First-principles data

Al$_5$Ga$_3$P$_8$ (Amm2), substitutional Zn impurity at the Ga site (Zn$_{Ga}$) (site 2 of 2), 1 in 6 by HSE06 hybrid DFT => energy of substitution 1.52 eV
Nb$_6$Mg$_3$O$_{11}$ (P$\bar{3}$m1), substitutional W impurity at the Nb site (W$_{Nb}$), 1 in 12 by vdW-DF-cx (remark: doubtful: it includes the strain energy of another functional's geometry) => energy of substitution 1.59 eV
Ni$_3$PtSr$_2$Ge$_4$ (C222), substitutional Cu impurity at the Ni site (Cu$_{Ni}$) (4-fold site), 1 in 9 by AM05 (remark: doubtful: it includes the strain energy of another functional's geometry) => energy of substitution 0.34 eV
bcc elemental tantalum, Pd at a substitutional site (Pd$_{Ta}$), 1 in 32 by HSE06 hybrid DFT (remark: doubtful: it includes the strain energy of another functional's geometry) => energy of substitution -0.83 eV
Sr2CuO3 (Immm), C substituting for O (next to 1 Cu), 1 in 15 by DFT (PBEsol) => energy of substitution 7.80 eV
IrAsTe (P213), Sb substituting for As, 1 in 8 by optB88-vdW (remark: doubtful: it includes the strain energy of another functional's geometry) => energy of substitution 0.28 eV
Cu$_2$LiSi (Fm$\bar{3}$m), substitutional Ag impurity at the Cu site (Ag$_{Cu}$), 1 in 16 by r2SCAN meta-GGA => energy of substitution 0.62 eV
MAX-phase InZr$_2$N, substitutional W impurity at the Zr site (W$_{Zr}$), 1 in 16 by r²SCAN+SOC (remark: doubtful: it includes the strain energy of another functional's geometry) => energy of substitution 3.15 eV
Hf$_4$SSe$_6$Te (P3m1), substitutional I impurity at the Se site (I$_{Se}$) (site 6 of 6), 1 in 24 by r²SCAN+D3(BJ) => energy of substitution 0.70 eV
Hf$_4$CN (Cmmm), substitutional W impurity at the Hf site (W$_{Hf}$) (next to 2 C and 1 N), 1 in 16 by r2SCAN meta-GGA => energy of substitution 1.15 eV
gamma-TiAl (P4/mmm), Mo substituting for Al, 1 in 16 by rev-vdW-DF2 (remark: doubtful: it includes the strain energy of another functional's geometry) => energy of substitution 0.71 eV
AgZn3InS5 (P1), Sb substituting for S (site 2 of 10), 1 in 20 by PET-OMat-S (machine-learned potential) => energy of substitution 2.64 eV